| Formula | Space group | Method | Result |
|---|---|---|---|
| tetragonal Pd9Mg2Te | P4/mmm | r2SCAN meta-GGA | ħω_p (intraband, unscreened) 3.64 eV; smallest principal value of unscreened ħω_p 3.52 eV; plasmonic FOM (−Re ε/Im ε) at 633 nm 0.20; solar absorptance at zero transmittance 36 %; visible light transmittance of a 10 nm film 20 %; spectral extent of optical hyperbolicity 0.00 eV |
| cubic BiSnPd | F-43m | r²SCAN+rVV10 | ħω_p (intraband, unscreened) 6.88 eV; lowest plasmon frequency 12.42 eV; plasmonic FOM (−Re ε/Im ε) at 633 nm 0.49; solar absorptance at zero transmittance 30 %; visible light transmittance of a 10 nm film 21 %; average interband contribution to Im(ε) in the 800–2500 nm range 30 |
| tetragonal Mn2LaSi2B | P4/mmm | r2SCAN meta-GGA | ħω_p (intraband, unscreened) 3.74 eV; smallest principal value of unscreened ħω_p 3.59 eV; lowest plasmon frequency 15.47 eV; solar absorptance at zero transmittance 47 %; visible light transmittance of a 10 nm film 29 %; spectral extent of optical hyperbolicity 0.00 eV |
| tetragonal Cu2CaBS4 | I-42m | r2SCAN meta-GGA | ħω_p (intraband, unscreened) 2.35 eV; smallest principal value of unscreened ħω_p 2.24 eV; lowest plasmon frequency 19.15 eV; solar absorptance at zero transmittance 74 %; visible light transmittance of a 10 nm film 83 %; spectral extent of optical hyperbolicity 0.00 eV |
| orthorhombic AgCu3 | Imma | r2SCAN meta-GGA | ħω_p (intraband, unscreened) 8.84 eV; smallest principal value of unscreened ħω_p 8.63 eV; plasmonic FOM (−Re ε/Im ε) at 633 nm 1.6; solar absorptance at zero transmittance 18 %; visible light transmittance of a 10 nm film 44 %; spectral extent of optical hyperbolicity 0.00 eV |
| La3RhIr2Sn3 | P-62m | r2SCAN meta-GGA | ħω_p (intraband, unscreened) 2.80 eV; smallest principal value of unscreened ħω_p 2.61 eV; lowest plasmon frequency 13.56 eV; solar absorptance at zero transmittance 48 %; visible light transmittance of a 10 nm film 24 %; spectral extent of optical hyperbolicity 0.00 eV |
| monoclinic BiSn4SbTe2 | P2/m | r²SCAN+rVV10 | ħω_p (intraband, unscreened) 6.69 eV; smallest principal value of unscreened ħω_p 6.18 eV; lowest plasmon frequency 5.15 eV; plasmonic FOM (−Re ε/Im ε) at 633 nm 0.61; solar absorptance at zero transmittance 23 %; visible light transmittance of a 10 nm film 12 % |
| orthorhombic Ni3B (trinickel boride) | Pnma | r2SCAN meta-GGA | ħω_p (intraband, unscreened) 3.57 eV; smallest principal value of unscreened ħω_p 2.82 eV; lowest plasmon frequency 18.19 eV; plasmonic FOM (−Re ε/Im ε) at 633 nm 0.43; solar absorptance at zero transmittance 36 %; visible light transmittance of a 10 nm film 26 % |
| orthorhombic Sn3IrLa | Pmn21 | r2SCAN meta-GGA | ħω_p (intraband, unscreened) 2.18 eV; smallest principal value of unscreened ħω_p 1.81 eV; lowest plasmon frequency 12.83 eV; solar absorptance at zero transmittance 48 %; visible light transmittance of a 10 nm film 23 %; spectral extent of optical hyperbolicity 0.00 eV |
| orthorhombic CuNiNb | Imm2 | r2SCAN meta-GGA | ħω_p (intraband, unscreened) 5.27 eV; smallest principal value of unscreened ħω_p 3.79 eV; lowest plasmon frequency 15.60 eV; solar absorptance at zero transmittance 40 %; visible light transmittance of a 10 nm film 19 %; spectral extent of optical hyperbolicity 0.00 eV |
| orthorhombic Nb2LiO5 | Cmcm | r2SCAN meta-GGA | ħω_p (intraband, unscreened) 1.90 eV; smallest principal value of unscreened ħω_p 0.25 eV; lowest plasmon frequency 2.17 eV; width of the transparent region above the plasmon frequency 2.83 eV; solar absorptance at zero transmittance 64 %; visible light transmittance of a 10 nm film 96 % |
| hexagonal Al3CoHf3Ge2 | P-62m | r2SCAN meta-GGA | ħω_p (intraband, unscreened) 3.08 eV; smallest principal value of unscreened ħω_p 2.80 eV; lowest plasmon frequency 18.31 eV; solar absorptance at zero transmittance 48 %; visible light transmittance of a 10 nm film 20 %; spectral extent of optical hyperbolicity 0.00 eV |
| orthorhombic RuMgSc | Cmcm | r2SCAN meta-GGA | ħω_p (intraband, unscreened) 4.32 eV; smallest principal value of unscreened ħω_p 3.73 eV; lowest plasmon frequency 11.33 eV; solar absorptance at zero transmittance 44 %; visible light transmittance of a 10 nm film 26 %; spectral extent of optical hyperbolicity 0.00 eV |
| orthorhombic PtCa3Sr | Cmmm | r2SCAN meta-GGA | ħω_p (intraband, unscreened) 2.36 eV; smallest principal value of unscreened ħω_p 2.25 eV; lowest plasmon frequency 8.59 eV; plasmonic FOM (−Re ε/Im ε) at 633 nm 1.0; solar absorptance at zero transmittance 36 %; visible light transmittance of a 10 nm film 54 % |
| orthorhombic Y2LaSb3 | Immm | r²SCAN+rVV10 | ħω_p (intraband, unscreened) 1.79 eV; lowest plasmon frequency 14.47 eV; solar absorptance at zero transmittance 60 %; visible light transmittance of a 10 nm film 36 %; spectral extent of optical hyperbolicity 0.00 eV; average interband contribution to Im(ε) in the 800–2500 nm range 9.4 |
| rhombohedral In2Au6Si | R-3m | r2SCAN meta-GGA | ħω_p (intraband, unscreened) 5.66 eV; smallest principal value of unscreened ħω_p 5.57 eV; lowest plasmon frequency 10.56 eV; plasmonic FOM (−Re ε/Im ε) at 633 nm 0.94; solar absorptance at zero transmittance 26 %; visible light transmittance of a 10 nm film 23 % |